First-principles data

At the r²SCAN level, Tl substituting for In in InNbO4 (P2/c) (1 in 4) shows a substitution energy of 2.89 eV.
According to GGA-PBEsol, the As$_{\mathrm{Ge}}$ defect in HfRh$_{6}$Ge$_{3}$P (P$\bar{6}$m2, hexagonal) (1/9 substitution) has a substitution energy of 0.24 eV.
According to GGA-PBEsol, V5As3 (C2/c) has a density of states within about 0.4 eV of the Fermi level of 0.764 states/eV per atom.
According to r2SCAN+D4, a two-dimensional crystal of Ga$_{6}$Te$_{5}$Se (Cm, monoclinic) (2 ML) (remark: doubtful) has an electron affinity of 3.54 eV.